First-principles data

HSE06 gives MgCdZn₂Sb₄ [P2₁] a calculated E_g of 0.71 eV.
HSE06 gives Ag₃SnGe₄P₆ [I4̄2m] a calculated E_g of 1.01 eV.
Measurements on CuAlS2 (chalcopyrite, I-42d) find a band gap of 3.49 eV (direct). HSE06 predicts that CuAlS2 [Pna21] has a calculated E_g of 3.30 eV.
DD-r2SCANH with spin-orbit coupling predicts that ZrSnO4 [P2/c] has a calculated E_g of 6.23 eV.
r2SCAN predicts that Cd₃Ga₂Si₂As₄S₄ [P4̄] has a calculated E_g of 1.54 eV.
HSE06 predicts that ZnSb₂Te [R3m] has a calculated E_g of 0.16 eV.
HSE06+D3 gives AlTe [P6₃/mmc] a calculated E_g of 1.12 eV.
HSE06 gives MnIr₂Se₄ [Fd3̄m] a calculated E_g of 1.61 eV.
rev-vdW-DF2 predicts that P₄Se₄ [I4̄2m] has a calculated E_g of 0.80 eV.
HSE06 gives Tl2HgS4 [Pnma] a calculated E_g of 0.00 eV.
r2SCAN+rVV10 gives SnSbSe₃ [P2₁/m] a calculated E_g of 0.00 eV.
G0W0 with spin-orbit coupling predicts that Sr2H2O [P-3m1] has a calculated E_g of 4.42 eV.
HSE06 gives In₃AsSe₃ [Cm] a calculated E_g of 0.91 eV.
HSE06 gives Tl3FeS4 [C2] a calculated E_g of 1.74 eV.
r2SCAN+rVV10 gives K2InAlSn4 [Cc] a calculated E_g of 0.73 eV.
r2SCAN gives GaSiCN [Pmm2] a calculated E_g of 1.19 eV.